Formula & Symmetry & Functional & Mean electronic relative permittivity & Long-wavelength refractive index (mean over directions) \\
\hline
AuCd2AlS4 & I-42m & AK13 & 5.154 & 2.270 \\